First-principles data

Calculations on CPb (P-6m2, #187) with PET-MAD-S 1.6 (machine-learned potential) yield a formation energy of 1.96 eV/atom.